Calculated properties

AM05 run on RhGe (Pnma), neutral Ge-on-Rh antisite, 32-atom cell finished: density of states within about 0.4 eV of the Fermi level = 0.352 states/eV per atom
SCAN run on Al₅P₄As (Cm), V_Al (q = 0) (next to 1 As and 3 P), cell size N_atoms = 30 finished: calculated widest gap near the Fermi level = 0.820 eV, calculated gap between filled and empty levels = 0.259 eV
PBEsol run on ZrTiNiSi₃ (Amm2) finished: density of states within about 0.2 eV of the Fermi level = 0.741 states/eV per atom
optB86b-vdW run on CuPt-ordered InAlP₂, S_P (next to 3 Al and 1 In), 1 in every 14 substituted finished: calculated widest gap near the Fermi level = 1.246 eV, calculated gap between filled and empty levels = 0.000 eV [measured: Al0.5In0.5P (alloy, F-43m): smallest direct gap 2.61 eV (film, 6e+17 carriers per cm³, p-type cladding layer in laser structure, photoreflectance)]
TPSS run on SiC (Cmc2₁), P_C (site 1 of 2), (112̄0)-oriented, in-plane biaxial strain of +2%, 1 of 16 sites doped (remark: doubtful: it includes the strain energy of another functional's geometry) finished: substitution energy = 2.58 eV
r2SCAN run on FeCo₃ (P6̄m2), (112̄0) surface, 7.4 Å thick film (remark: doubtful) finished: spin polarisation near the Fermi level = -54.60 %
Stillinger-Weber (force field) run on Cd₃Hg₃S₃TeSe₂ (P31m) finished: bulk modulus = 56 GPa
MACE-MPA-0 (machine-learned potential) run on Ti₃CN₂ (C2/c) finished: bulk modulus = 284 GPa
r2SCAN run on TiWO₄ (I4̄m2), (100) surface, 5.8 Å thick film finished: calculated band gap = 0.00 eV
r2SCAN run on LiMnAs (P4/nmm), (100) surface, 9.6 Å film (remark: not the ground state; doubtful: it includes the strain energy of another functional's geometry) finished: surface energy = 0.56 J/m2
PBE run on wurtzite GaP (P63mc), neutral H interstitial, 36-atom cell, Ga-rich (remark: doubtful: it includes the strain energy of another functional's geometry) finished: formation energy = 2.24 eV
PBEsol run on Zr₄CN₃ (C2/m), (010) surface, 6.5 Å thick film finished: surface energy = 3.09 J/m2
PW91 run on AgBaF3 (Pm-3m) (remark: doubtful: the gap is so narrow that the bands may be inverted) finished: hole mass (harmonic mean over directions) = 0.998 m_e
PET-OMat-S (machine-learned potential) run on Ni3Sn (P63/mmc), neutral Ni vacancy, 24-atom cell, Ni-rich finished: formation energy = 0.84 eV
r2SCAN run on WSi₂, (001) film, thickness ≈ 12 Å, As substituted for the outermost Si finished: work function = 5.05 eV
PBE run on MgSiO₃ (C2/m) finished: lattice constant a = 12.76 Å, lattice constant b = 2.919 Å, lattice constant c = 5.637 Å, density = 3.225 g/cm³, mean distance to the nearest neighbour = 1.712 Å, β of the conventional cell = 100.1 ° [measured: MgSiO3 (orthoenstatite, Pbca): density 3.209 g/cm³]